Calculated properties

Q: What does DFT-HSE06 give for Cu on Ge's site in diamond-cubic Ge (Fd-3m) (at the measured lattice, charge -1, spin 1, about C3v symmetry, nucleus: Ge with 4 Ge at 2.45 to 2.46 Å, 6.15 Å from the atom with the most spin, mean of 6 alike) (remark: the ground state is unsure; probably depends on the cell's size; sensitive to the k-mesh; the isotropic part lacks core polarization)?
A: The isotropic ⁷³Ge hyperfine constant is -2.62 MHz and the ⁷³Ge dipolar hyperfine constant T (A∥ = a_iso + 2T) is -1.08 MHz.